FeCo4Pt [P6/mmm, #191], (10-10)-oriented surface, 13.8 Å film | BEEF-vdW | workfunction 4.56 eV
La2PTe [R3m, #160], (11-20)-oriented surface, 4.2 Å film | BEEF-vdW | workfunction 3.40 eV
Y2PtAg [P4/mmm], (110) surface, 5.0 Å film | WC | workfunction 2.53 eV
Au3Sn4 [C2/m, #12], (100)-oriented surface, 3.8 Å film | HSEsol | workfunction 4.63 eV
Ru5Pt2 [Immm], (010) surface, 3.8 Å film | HSE06 | workfunction 4.98 eV
Mg5Bi [P-62m, #189], (10-10)-oriented surface, 4.8 Å film | rMS-RPBEl | workfunction 3.48 eV
Co3Si [I4/mcm, #140], (101)-oriented surface, 4.0 Å film | PBEsol | workfunction 4.97 eV
ZrNb2Mo2 [Cmcm], (001) surface, 7.0 Å film | BEEF-vdW | workfunction 4.75 eV
Nb2Al3 [C2/m], (100) surface, 10.4 Å film | r²SCAN | workfunction 4.11 eV
Y3GaSe2 [Immm, #71], (010)-oriented surface, 5.7 Å film | PBEsol | workfunction 3.54 eV
WMn2Si [Fm-3m, #225], (110)-oriented surface, 4.1 Å film | HSE06 (remark: doubtful) | workfunction 4.85 eV
TaSn2S6 [C2/m, #12], two-dimensional (2D) nanosheet, 1 layer | rVV10 | workfunction 5.71 eV
HfAuIn [I4/mmm], (110) surface, 9.5 Å film | SOGGA | workfunction 4.35 eV
CrB-type niobium monoboride, (100)-oriented surface, 9.8 Å film | PBEsol | workfunction 4.04 eV [expt.: NbB (Cmcm): work function 3.58 eV (extrapolated to 0 K from linear high-temperature dependence)]
MgLa2 [Cmcm], (001) surface, 8.6 Å film | PBEsol (remark: doubtful: the cells may differ in a second way, such as a distortion that only some of them made, so their differences needn't come from the stated change) | workfunction 3.19 eV
TaPt2 [Cmcm], (001) surface, 4.7 Å film | HSE06 | workfunction 4.75 eV
Pd2In3, (100) surface slab, about 11 Å thick, with Sn for the outermost In | HSE06 | workfunction 4.58 eV
Sr4RhAg2 [C2/m], (110) surface, 8.8 Å film | PBEsol | workfunction 2.51 eV
CaFeCoC2 [I-4m2], (100) surface, 8.5 Å film | HSE06 | workfunction 4.05 eV
ScTiAg4 [P4/mmm, #123], (101)-oriented surface, 12.8 Å film | HSE12 | workfunction 4.11 eV
Ag4Cu, (001) surface slab, about 9 Å thick ({111} on the underlying cubic axes), with Au for the outermost Ag | HSE06 | workfunction 4.92 eV
Rh2Co [P-3m1, #164], (10-10)-oriented surface, 6.8 Å film | PBEsol | workfunction 4.87 eV
CeNiZn [P-62m, #189], (10-10)-oriented surface, 17.8 Å film | PBEsol | workfunction 2.86 eV
TiCoP [Pnma], (010) surface, 3.5 Å film | r²SCAN | workfunction 4.37 eV